ordered PbSnTe₀.₅Se₁.₅ (space group I4/mmm) by rev-vdW-DF2 (remark: doubtful: it includes the strain energy of another functional's geometry) => energy relative to the composition-weighted average of PbSnTe₂ and PbSnSe₂ in their P4/mmm forms 27.47 meV per atom